crystal	case	functional	remark	result
ZnO (P63mc) with V on 1.39% of the Zn sites (5.9×10²⁰ cm⁻³)	periodic array of neutral dopants, at the undoped r2SCAN lattice, no spin-orbit coupling	LAK on r2SCAN geometries	not checked against measurements	v_doped/v_undoped (band velocity at the Fermi surface, supercell folding corrected) 0.99; spectral weight of the unfolded band at the Fermi surface 98 %; projection of the band onto V atoms at the Fermi surface 1.1 %; projected weight of the undoped band on the atom to be replaced, at the Fermi surface 0.7 %
In2O3 (cubic, Ia-3) with 6.25% B occupancy of the In sublattice (1.9×10²¹ cm⁻³)	periodic array of neutral dopants, site beside 6 O, at the undoped r2SCAN lattice, site symmetry 1, no spin-orbit coupling	LAK on r2SCAN geometries	not checked against measurements; another form is close in energy, and other methods may prefer it	conduction-band velocity normalised to the undoped value, after correction for supercell folding, at the energy to which one electron per dopant would fill the band 0.97; spectral weight of the unfolded conduction band at the level corresponding to one electron per dopant 87 %; B character of the conduction band at the Fermi level corresponding to one electron per dopant 0.6 %; replaced-atom character of the undoped conduction band at the energy corresponding to a filling of one electron per dopant 3.4 %
InP (F-43m) with Ca replacing 3.12% of the In atoms (6.1×10²⁰ cm⁻³)	periodic array of neutral dopants, at the undoped r2SCAN+rVV10 lattice, no spin-orbit coupling	LAK on r2SCAN geometries	not checked against measurements	v_doped/v_undoped (band velocity at the Fermi surface, supercell folding corrected) 0.82; spectral weight of the unfolded band at the Fermi surface 85 %; projection of the band onto Ca atoms at the Fermi surface 2.3 %; projected weight of the undoped band on the atom to be replaced, at the Fermi surface 0.8 %